r²SCAN predicts that an O atom (bonded to 2 In, 1 Ga and 1 Zn; 2.85 Å from the defect) at an O vacancy (charge 0; the missing O was bonded to 1 In, 2 Ga and 1 Zn; nearest metals Ga at 1.6 Å, In at 1.7 Å, Ga at 2.5 Å, Zn at 2.6 Å and In at 3.8 Å) in amorphous indium gallium zinc oxide with an atomic ratio of In:Ga:Zn = 1:2:1 (remark: not checked against measurements; a learned potential made the glass; with the core hole its sign may differ) has an initial-state O 1s binding-energy shift (relative to its element's mean in the defect-free film) of 0.29 eV and an initial-state O 1s binding-energy shift (relative to the same atom without the defect) of 0.06 eV. PBE0-D3(BJ)//ωB97X-D3(BJ) predicts that the gas-phase dissociative ionization e⁻ + Ti(NMe2)(OH)2 → Ti(NMe2)(OH) + OH⁺ + 2 e⁻ (remark: not checked against measurements) has a thermochemical threshold energy at 0 K of 18.10 eV. PBEsol gives wurtzite Al0.75Sc0.25N containing 8.33 at.% gallium relative to total cations ((0001) film, biaxial strain ε = +2%, one quasi-random cation arrangement in an Al32Sc12Ga4N48 cell) (remark: not checked against measurements) a lattice constant a of 3.294 Å and a lattice constant c of 4.903 Å. LDA predicts that zincblende GaN with 2.08% B cation substitution (zero pressure, one Ga47BN48 SQS) (remark: not checked against measurements) has a lattice constant a of 4.438 Å. ωB97M-V//ωB97X-D3(BJ) predicts that the gas-phase dissociative ionization e⁻ + BCl2(OEt) → BCl2 + OEt⁺ (rearranged) + 2 e⁻ (remark: not checked against measurements) has a thermochemical threshold energy at 0 K of 12.13 eV. rev-vdW-DF2 gives AuMe3(PMe3) adsorbed on bare Cu(111) (non-dissociative adsorption, θ = 0.67 nm⁻²) (remark: the same calculation in r2SCAN+rVV10 missed its lab check) an adsorption energy (negative if bound) of -0.94 eV. r2SCAN+rVV10 on rescaled rev-vdW-DF2 geometries predicts that N* on Si-terminated NiSi2(111) (N at 2.0 at./nm², strongest binding site) (remark: the same calculation in rev-vdW-DF2 missed its lab check on pure metals) has an adsorption energy (N taken from gaseous NH3 minus 3/2 H2, negative if exothermic) of 1.64 eV. rev-vdW-DF2 predicts that gaseous Zr(C15H27NSi)(C5H5)(Me) (C15H27NSi has SMILES Cc1c(C)c(C)[c-]([Si](C)(C)[N-]C(C)(C)C)c1C) (from the crystal with space group Pna21, 4 formula units per primitive cell, an ordered model of a disordered crystal) has a dipole moment of 1.69 D, a mean Zr-N bond length of 2.151 Å and a mean Zr-C bond length of 2.531 Å. LDA gives wurtzite Al0.75Sc0.25N containing 16.7 at.% yttrium relative to total cations ((0001) film, biaxial strain ε = +2%, one quasi-random cation arrangement in an Al28Sc12Y8N48 cell) (remark: not checked against measurements) a lattice constant a of 3.401 Å and a lattice constant c of 4.811 Å. LDA predicts that an anatase TiO2 supercell of 16 formula units with 1 Ta substituting for Ti and 1 N for O (lowest arrangement found, stress-free, space group Pm, the ideal anatase cell's axes a ≤ b, single domain at 0 K and fixed strain) (remark: the same calculation in r2SCAN+rVV10 missed its lab check) has a permittivity between fields of ±1 MV/cm (along b) of 55.5, a polarization induced by 1 MV/cm (along b, in the stiffer sense) of 4.82 μC/cm², an energy density stored at 1 MV/cm (along b, in the stiffer sense) of 2.40 J/cm³, a polarization induced by 1 MV/cm (along b, in the softer sense) of 4.84 μC/cm² and an energy density stored at 1 MV/cm (along b, in the softer sense) of 2.40 J/cm³. transition-state theory on rev-vdW-DF2//r2SCAN+rVV10 (no better than guessing on published processes) predicts that the initial uptake of bis(tert-butylimido)bis(dimethylamido)molybdenum after the inhibitor (dimethylamino)trimethylsilane (100 Pa; a full layer wherever it stays) on bare W(110) vs. amorphous Si3N4 (4.3 nm⁻² NH2, 4.3 nm⁻² NH) (precursor pressure of 10 Pa) (remark: this method missed its lab check on sticking probabilities; first steps on ideal surfaces, not a film's selectivity; one patch of a glass that a learned potential made; the slab has a lower form; this approach missed its lab check on selectivity; uptake on W(110) may be too low) has a log10 of the uptake rate on W(110) over that on Si3N4 (150 °C) of -23.8, a log10 of the uptake rate on W(110) over that on Si3N4 (250 °C) of -19.5 and a log10 of the uptake rate on W(110) over that on Si3N4 (350 °C) of -17.6. harmonic transition-state theory on RPBE//rev-vdW-DF2 gives surface decomposition of SiClF2* to SiClF* + F* on the Si termination of TiSi2(111) in the C54 phase a log10 of the forward rate constant in s⁻¹ (200 °C) of 8.6, a log10 of the forward rate constant in s⁻¹ (300 °C) of 9.3, a log10 of the forward rate constant in s⁻¹ (400 °C) of 9.8 and a log10 of the backward rate constant in s⁻¹ (300 °C, per site at unit coverages) of 11.4. optB88-vdW//rev-vdW-DF2 predicts that the reaction CH3C(O)2CHC(CH2)O* + O* → CH3C(O)2CHC(CH)O* + OH* on the Ru(10-11) surface (remark: not checked against measurements) has a reaction energy (each species adsorbed separately) of 0.78 eV. ωB97M-V//PBE0-D3(BJ) gives the gas-phase reaction Al(N(CH3)2)Br2 → AlHBr2 + CH3NCH2 (remark: not checked against measurements) a reaction enthalpy at 298 K of 184.3 kJ/mol. LAK ΔSCF on r2SCAN geometries gives an In atom (neighbours O at 2.10, 2.12, 2.16, 2.26 and 2.31 Å; nearest metal Ga at 3.10 Å; 2.56 Å from the defect) at interstitial H (charge +1; as a hydroxyl; nearest metals Ga at 2.4 Å, In at 2.6 Å, In at 2.7 Å, In at 2.8 Å and In at 3.1 Å) in amorphous indium gallium zinc oxide with an atomic ratio of In:Ga:Zn = 2:1:3 (remark: not checked against measurements; a learned potential made the glass; without the cell's charged background, about 0.2 eV higher per unit of positive charge) a core-level In 3d binding-energy shift (relative to its element's mean in the defect-free film) of 0.57 eV. LAK on r2SCAN geometries gives InGaZnO4:Nb (R3m, 11.1% substitution on the In site, [Nb] = 1.4×10²¹ cm⁻³) (Ga and Zn on separate crystal planes, periodically arranged neutral dopants, cell fixed to the undoped r2SCAN one, site point group m, spin-orbit interaction omitted) (remark: not checked against measurements; another form is close in energy, and other methods may prefer it) a dopant scattering potential for electrons (rms matrix element times cell volume, between states 0.73 Å⁻¹ apart and 1.51 eV from the band edge) of 57 eV Å³.